According to PBE0-D3(BJ)/SMD//B3LYP-D4, the aqueous cleavage of the Si-H bond of SiH(SiH3)F-H (a cluster model of silicon) by OH⁻ (3 further explicit waters, etchant at 1 mol/L, associative path) (remark: this method missed its lab check) has a ΔG(INT1, adduct) at 25 °C relative to separated reactants of -14.4 kJ mol⁻¹, a free energy of intermediate 2, with the bond cleaved and a new group on the centre, relative to the isolated reactants at 25 °C of 15.5 kJ mol⁻¹ and a Gibbs free energy of the product complex relative to the separated reactants at 25 °C of -86.5 kJ mol⁻¹.